{"compound": "4H-SiC", "system": "Si-site Ge (Ge_{Si}), 4H phase, 1×10²⁰ cm⁻³ neutral defects on Si h sites", "method": "r2SCAN + T-matrix and Boltzmann transport", "remark": "this method missed its lab check", "mode-averaged phonon scattering rate at 2 THz due solely to defect-induced mass disorder [ns⁻¹]": 0.20, "mode-averaged phonon scattering rate at 3 THz due solely to defect-induced mass disorder [ns⁻¹]": 1.3, "mode-averaged phonon scattering rate at 4 THz due solely to defect-induced mass disorder [ns⁻¹]": 5.7, "mode-averaged phonon scattering rate at 6 THz due solely to defect-induced mass disorder [ns⁻¹]": 100, "mode-averaged phonon scattering rate at 8 THz due solely to defect-induced mass disorder [ns⁻¹]": 120, "mode-averaged phonon scattering rate at 12 THz due solely to defect-induced mass disorder [ns⁻¹]": 56}